crystal	symmetry	system	method	remark	result
BaCa3Bi4S8F4	-	2D form	r2SCAN meta-GGA	doubtful	conduction band minimum below the vacuum level 4.31 eV
CoNiSi4	P4/mmm	Ge substituting for Si, 6.25% Ge	DFT (PBEsol)	-	average DOS within approximately ±0.4 eV of the Fermi level 0.198 states/eV per atom
hafnium vanadium selenide HfVSe4	C2/m, no. 12	-	PBE+D3(BJ)	-	average DOS within approximately ±0.2 eV of the Fermi level 0.481 states/eV per atom; electron spin polarization in an energy window around EF 70.30 %; maximum site-projected spin moment 1.221 μB
TaNSe	P21/c, no. 14	-	PET-OMat-S (machine-learned potential)	-	V/N 14.8 Å³ per atom
Ta2NbWAl12 intermetallic	Pmmm, no. 47	Zn at the Al position (site 1 of 6), 1-in-24 replacement	DFT (PBEsol)	-	substitutional energy -0.08 eV
In2PAs	-	(11-20) surface slab, t_film ≈ 10 Å, surface ∥ parent {110}_cubic, outermost In → Sb	DFT (PBE)	-	E_vac − EF 4.63 eV
Zn3CdTe2Se2	Cmm2, no. 35	-	PET-OMAD-S (machine-learned potential)	-	shear sound speed (polycrystalline) 1.954 km s⁻¹; θD from the mean sound velocity 218.2 K
LiSbS2	C2/c	(001) surface, 8.2 Å film	PBE+D3(BJ)	-	conduction band minimum below the vacuum level 3.88 eV
tungsten molybdenum sulfide WMoS4	Cm, no. 8	2D form, 2-layer-thick film	DFT-LDA	doubtful	ionization potential 5.59 eV
TiO2	C2	Al substituting for Ti (site 4 of 4), 25% Al	DFT (PBEsol)	-	total spin magnetic moment of the cell 0.998 μB; maximum site-projected spin moment 0.272 μB
Mo2S3Se	P21/m	-	PET-MAD-S 1.6+D3(BJ) (machine-learned potential)	-	formation energy from the elements -0.99 eV per atom
silver selenide AgSe	-	(110) surface slab, t ≈ 10 Å, outermost Se atoms replaced with Te	optB88-vdW	-	E_vac − EF 5.58 eV